formula	space group	system	functional	remark	result
MoSe2	-	freestanding sheet, ε_biax = +3% in plane	GGA-PBEsol	-	mean distance to the nearest neighbour 2.536 Å; height between the outermost atoms 3.261 Å; shortest distance from Se to its first shell of neighbours 2.536 Å; longest distance from Se to its first shell of neighbours 2.536 Å
ordered TaW0.5Mo0.5Se4	No. 44	-	r²SCAN	doubtful: it includes the strain energy of another functional's geometry	formation energy -0.79 eV per atom